{"formula": "hydroxylated h-La2O3(0001) with 10.0 OH nm⁻²", "case": "tricarbonyl(trimethylenemethane)ruthenium adsorbed, 1.20 nm² supercell", "xc": "r²SCAN+rVV10", "remark": "includes a rearrangement of the surface; the slab has a lower form; the surface has many forms, and lower ones may exist", "d_min(H_molecule–La_surface) [Å]": 3.03, "net Bader charge of the adsorbed molecule [e]": -0.04}